DFT results

According to r2SCAN, Ba₄ZnCd (Cmmm, No. 65) (-1.5% biaxial strain in the (001) plane) (remark: without LO-TO splitting) has an ω_max(Γ) of 98 cm⁻¹.
At the r2SCAN level, L12 TiIr₃ (at 2 GPa) shows a density of states within about 0.2 eV of the Fermi energy of 0.650 states/eV per atom and an avg. Fermi velocity v_F of 4.924 10⁵ m/s.
At the evGW0@r2SCAN level, Li₄AgCl₅ (R3m, No. 160) shows a computed E_g^dir of 5.508 eV.
According to PBEsol, Ti₃IrGa₅ (P6̄2m, No. 189) (on the lattice of Zr3IrGa5) has a density of states within about 0.2 eV of the Fermi energy of 0.715 states/eV per atom.
At the r2SCAN+SOC level, ZrTa₅Al₃C₃ (Cm, No. 8) shows a density of states within about 0.4 eV of the Fermi energy of 0.262 states/eV per atom and an excess enthalpy over a mechanical mixture of R3m Zr₂AlC and R3m Ta₂AlC of -12.65 meV atom⁻¹.
At the PBEsol level, Ag₄Sn₂SeS₃Te₂ (P1, No. 1) shows a S-wave velocity of the polycrystalline material of 1.525 km s⁻¹ and an elastic Debye temperature θ_D of 171.3 K.
At the PBEsol level, RbKCa₂As₂ (P4mm, No. 99) shows a volume of 33.4 Å³/atom.
According to PBEsol, InGeGaTe₃ (Fmm2, No. 42) has a unit cell dimension a of 5.925 angstrom, a cell parameter along the b axis of 5.950 angstrom, a c lattice constant of 18.12 angstrom, a crystallographic density D_x of 6.653 g cm⁻³, a mean distance to the closest neighbouring atom of 2.917 angstrom and an average distance between Te and its 5 nearest neighbours of 2.961 angstrom.
At the MACE-MPA-0 (machine-learned potential) level, Nb₂MoRu₄Ir (P4/mmm, No. 123) shows a lowest ω_opt(Γ) (< 0 if imaginary) of 42.14 cm⁻¹.
According to PBEsol, NbHf₂SiC₄ (P3m1, No. 156) (remark: without LO-TO splitting) has an ω_max(Γ) of 727 cm⁻¹.
According to SevenNet-l3i5 (machine-learned potential), Sn₅SSe₃Te (R3m, No. 160) (+0.75% uniaxial strain along [0001]) has a lowest ω_opt(Γ) (< 0 if imaginary) of 30.66 cm⁻¹.
At the PET-OMAD-S (machine-learned potential) level, Li6SbAs (P-6m2) (1 + 1 superlattice) shows a ΔH_f of -0.67 eV per atom.
According to PBEsol, Y2TiNbGe2 (P-4m2) (remark: doubtful: two programs disagree under PBEsol) has a magnetic moment per atom of 0.10 μB per atom.
According to SevenNet-0 (machine-learned potential), Cd2ZrO4 (Imma) has a ΔH_f of -2.02 eV per atom.
According to PBEsol, La2PdPt (Amm2) has a density of states within about 0.2 eV of the Fermi energy of 0.733 states/eV per atom, an avg. Fermi velocity v_F of 5.044 10⁵ m/s, a G_H of 21.69 GPa, an E_VRH of 59.93 GPa, an isotropically averaged Drude plasma energy of 4.950 eV and a direction-averaged ρλ of 11.78 10⁻¹⁶ Ω m².
According to HSE06, TaMoB₂ (Amm2, No. 38) has a computed band gap E_g of 0.00 eV.
At the PBEsol level, ScAl2N3 (Imm2) shows a volume of 11.6 Å³/atom.
At the r2SCAN level, Sc₃CuO₆ (P1̄, No. 2) (+3% biaxial strain in the (010) plane, other dimensions held) (remark: doubtful) shows a mean electronic dielectric constant ε_∞ of 6.109 and a static refractive index n(0) averaged over directions of 2.472.
At the GAM level, ScCoH6 (R-3m) shows a G_H of 35.06 GPa, an E_VRH of 90.96 GPa, an elastic constant C11 of 162.8 GPa, an elastic constant C12 of 46.23 GPa and an elastic constant C13 of 36.58 GPa.
According to PBEsol, PbZn₃S₃Te (P3m1, No. 156) (on the lattice of HgZn3S3Te) has a lowest ω_opt(Γ) (< 0 if imaginary) of -30.84 cm⁻¹.
According to WC, Ta₂GaGe (R3m, No. 160) has a density of states within about 0.2 eV of the Fermi energy of 0.598 states/eV per atom and an avg. Fermi velocity v_F of 5.072 10⁵ m/s.
According to PBEsol, HgCdTe₂ (Cm, No. 8) has a volume of 34.3 Å³/atom.
At the SevenNet-0 (machine-learned potential) level, MnNi3Ga2 (P-3m1) (+1.5% biaxial strain in the (0001) plane) shows a lowest ω_opt(Γ) (< 0 if imaginary) of 65.40 cm⁻¹.
At the SCAN+rVV10 level, In2AlN2Sb (P3m1) shows a ΔH_f of -0.28 eV per atom.
At the vdW-DF3-opt2 level, Cd₂SeTe (P3m1, No. 156) shows a lowest ω_opt(Γ) (< 0 if imaginary) of 25.93 cm⁻¹.
At the mBEEF level, CdMn₂SnO₆ (R3, No. 146) (on the lattice of ZnMn2SnO6) shows a magnetic moment per atom of 0.80 μB per atom.
At the PBEsol level, ZrAlC₂ (P4/mmm, No. 123) shows a bulk elastic modulus of 199 GPa.
At the PBEsol level, SrAgI₂Br (C2, No. 5) shows a computed band gap E_g of 2.56 eV.
According to PBEsol, Au2CaSnS3Te (Cm) has an average electron effective mass of 0.21 m_e.
According to PBEsol+D3, ZnCd₂Hg₃Te₆ (P3m1, No. 156) has a computed band gap E_g of 0.00 eV.
At the PBEsol level, YScAuAg (F-43m) (remark: without LO-TO splitting) shows an ω_max(Γ) of 184 cm⁻¹.
According to MEAM (force field), CoMn3Ni4 (P4/mmm) (remark: not the ground state; without LO-TO splitting) has an ω_max(Γ) of 289 cm⁻¹.